Computed values

bixbyite indium oxide (Ia-3, cubic), indium vacancy defect, charge +2, spin 3/2, on the In site with 6 O at a mean 2.19 Å, about C2 symmetry, nucleus: In with 6 O at 2.10 to 2.27 Å, 2.27 Å from the atom with the most spin, mean of 2 alike by DD-PBE0 on HSE06 geometries (remark: a lower, rearranged state exists; the state is in doubt; the ground state is unsure) -> NQCC of ¹¹⁵In 125 MHz, site spin magnetisation (Voronoi-cell integration) -0.004 electrons